Calculated properties

formula; symmetry; case; functional; remark; surface energy [J/m2]; measured
LaAg2Si2 (103); I4/mmm, no. 139; -; GGA-PBE; -; 1.03; -
BaGa2H2; P-3m1; (01-12) surface; r2SCAN+rVV10; -; 0.99; -
BaHo2NiO5 (111); P4/mbm, no. 127; NSP calculation; r²SCAN; may be polar; 1.62; -
GaAl3O6 (20-1); Cm, no. 8; -; r²SCAN; -; 1.35; -
PbMgI4 (101); P2/m, no. 10; -; r2SCAN+rVV10; -; 0.20; -
KZrRh5As2; P4/mmm; (001) surface; GGA-PBE; -; 0.33; -
Cu2O; Pn-3m; (110) surface; r2SCAN+rVV10; -; 1.17; -
BaPdH (130); Cmcm, no. 63; -; r²SCAN; -; 0.43; -
BaCuBi; P63/mmc; (10-12) surface; r²SCAN; -; 0.58; -
KPt2B2H; P4/mmm; (001) surface, another cut; r²SCAN; -; 0.72; -
BaAgBi (10-11); P63/mmc, no. 194; alternative slab cut; r²SCAN; -; 0.72; -
LiNi2P2 (101); I4/mmm, no. 139; NSP calculation; GGA-PBE; -; 0.82; -
CsK2BN2 (100); I4/mmm, no. 139; -; r2SCAN+rVV10; -; 0.50; -
Ac2Th5Si12 (0001); P6/mmm, no. 191; -; r2SCAN+rVV10; -; 0.49; -
PdPtIn (100); C2/m, no. 12; -; r²SCAN; -; 1.23; -
BeAl2O4 (211); Fd-3m, no. 227; -; r²SCAN; -; 2.10; -
rock-salt HgTe; Fm-3m; (311) surface, another cut; GGA-PBE; perhaps lowered by a distortion; 0.23; -
Sr2Ti2As2H3 (114); I4/mmm, no. 139; -; r2SCAN+rVV10; -; 1.24; -
K2BaO2 (0001); P-3m1, no. 164; -; r2SCAN+rVV10; -; 0.20; -
Ba2CuO2Br (10-11); R-3m, no. 166; -; r2SCAN+rVV10; -; 0.66; -
SrNi12B6 (12-32); R-3m, no. 166; NSP calculation; r²SCAN; -; 2.14; -
BaNH; I4mm; (110) surface; r2SCAN+rVV10; -; 0.36; -
Ba3PtO (100); Pnma, no. 62; -; r2SCAN+rVV10; -; 0.48; -
hcp Cd; P63/mmc; (10-13) surface; r2SCAN+rVV10; -; 0.75; Cd (phase not stated): mean surface energy 0.67 J/m² (573 K)
BaHo2PdO5 (201); P4/mbm, no. 127; -; r²SCAN; -; 1.54; -
SiSeS; I212121; (010) surface; r2SCAN+rVV10; -; 0.80; -
B2 YAg (211); -; -; r²SCAN; -; 1.16; -
BaRu2Si2 (001); I4/mmm, no. 139; -; GGA-PBE; -; 0.79; -
Y2IrAu2 (103); I4/mmm, no. 139; -; r2SCAN+rVV10; -; 1.60; -
ZrCuAu2 (311); Fm-3m, no. 225; -; r²SCAN; -; 1.46; -
CaLa2PtGe2 (201); Pnma, no. 62; -; r²SCAN; -; 0.90; -
Ba3SiO; Pnma; (100) surface; r2SCAN+rVV10; -; 0.58; -